Calculated properties

HfGe2SiO8 in C2/m, #12; vdW-DF2; mean electron mass: 0.35 electron masses
NbTi3O8 in C2/m, #12, -1.2% [100] uniaxial strain; MACE-MPA-0 (machine-learned potential); energy relative to the unstrained cell: 0.585 meV/atom; uniaxial stress, positive in tension: -1.381 GPa